Computed values

Within r2SCAN, AgZn2In2 (P4/mbm) is found to have a mean atoms-in-molecules (AIM) charge on Ag of -0.31 e, a mean atoms-in-molecules (AIM) charge on Zn of -0.07 e and a mean atoms-in-molecules (AIM) charge on In of 0.23 e.
Within r2SCAN, YMg3Cu8 (R3m, no. 160) is found to have a mean atoms-in-molecules (AIM) charge on Y of 1.55 e, a mean atoms-in-molecules (AIM) charge on Mg of 1.54 e and a mean atoms-in-molecules (AIM) charge on Cu of -0.77 e.